Simulation summary

Within HSE06+D3, BiInTe3 [R3m] is found to have a formation energy of -0.30 eV/atom.
indium bismuthide (InBi) [P4/nmm] was studied in DFT (LDA), where its formation energy equals -0.01 eV/atom.